DFT results

## one V atom on unsupported 1T-PtSe2 monolayer with one missing Pt atom, saddle-point geometry for through-sheet diffusion
r2SCAN+rVV10 results
remark: the top is a crossing of two electronic states
energy cost of deforming the sheet: 1.31 eV

## Rh_Ir substitutional defect in the outermost plane of the stepped Ir(211) facet
RPBE on rescaled rev-vdW-DF2 geometries results
remark: the same calculation in rev-vdW-DF2 missed its lab check on pure metals
substitution energy of Rh for Ir relative to bulk Rh and bulk Ir: -0.35 eV
solute segregation energy (zero at the corresponding site 4.6 Å deep, negative where this site is more stable): -0.28 eV

## silicon, Bi–vacancy pair (E center) (BiSi–VSi), q = 0, S = 1/2, approximate Cs symmetry
HSE06 results
remark: the ground state is unsure; may be spin-contaminated
summed spin population Σρ(Bi): 0.01 electrons
summed spin population Σρ(Si): 0.99 electrons

## activated complex in the gas-phase protolytic reaction between MoHCl4 and H2 that yields MoH2Cl3 and HCl, on the doublet potential energy surface
ωB97X-D3(BJ) results
Mo-Cl distance (breaking bond): 2.52 angstrom
Mo–Cl Mayer BO (bond being broken): 0.66
H···H distance (breaking bond): 0.98 angstrom
Mayer bond order of the scissile H–H bond: 0.36
forming Mo–H bond length: 1.78 angstrom
forming-bond Mo-H Mayer BO: 0.54

## F elimination from adsorbed SiCl3F to adsorbed SiCl3 on Si-terminated ZrSi2(021) (lattice axes c < a < b)
harmonic transition-state theory on r2SCAN+rVV10//rev-vdW-DF2 results
remark: the same calculation in rev-vdW-DF2 missed its lab check on barriers; a lower path, on which other bonds change too, may exist; DFT didn't follow the whole path
log10(kf/s⁻¹) at 200 °C: 4.0
log10(kf/s⁻¹) at 300 °C: 5.4
log10(kf/s⁻¹) at 400 °C: 6.5
log10 kb (s⁻¹ per site, unit coverages) at 300 °C: -3.9
log10 of the reactive sticking coefficient at 300 °C: -7.8

## α-alumina, Mg–Mg defect pair (MgAl–MgAl), charge +1, spin 3/2, about C1 symmetry, nucleus: O with 3 Al at 1.86 to 2.19 Å and 1 Mg at 1.97 Å, 2.95 Å from the atom with the most spin
HSE06 results
remark: the ground state is unsure
¹⁷O A_iso: -13.5 MHz
axial component of the ¹⁷O hyperfine tensor, (A∥ − A_iso)/2: -35.8 MHz
nuclear quadrupole coupling constant of ¹⁷O: -12.4 MHz
η: 0.14
atomic spin population (Voronoi partitioning): 0.681 electrons
integrated s spin density inside the atomic PAW sphere: 0.010 electrons

## bare (110)-oriented tantalum surface, C atom (in C14H17Ru; bonded to H, 2 C and Ru; one of 4 alike) of reacted Ru(EtCp)2 (split into C14H17Ru (on Ta) and H (on Ta)), adsorption density 0.81 nm⁻²
PBEsol ΔSCF on r2SCAN+rVV10 geometries results
remark: not checked against measurements; other products may be lower; a charge-transfer final state, so the main line may lie higher
core-level C 1s binding-energy shift (relative to C bonded to H, 2 C and Ru in gaseous Ru(EtCp)2, a mean over 8 such atoms, after adding the adsorbate-free surface's work function): -0.43 eV

## tetragonal rutile tin dioxide, N–Zn defect pair (NO–ZnSn), charge +2, spin 1/2, about C1 symmetry, nucleus: Sn with 6 O at 2.03 to 2.21 Å, 3.06 Å from the atom with the most spin
HSE06 results
atomic spin population (Voronoi partitioning): 0.009 electrons
integrated s spin density inside the atomic PAW sphere: 0.005 electrons
p contribution to the site's PAW-sphere spin magnetisation: 0.005 electrons
d-projected spin magnetization within the atom's PAW sphere: 0.003 electrons